First-principles data

| Compound | Case | Functional | Average two-dimensional elastic modulus E$_{2D}$ [N/m] |
|---|---|---|---|
| In2 Se1 Te1 | 2D sheet | PET-OMat-S (machine-learned potential) | 41.59 |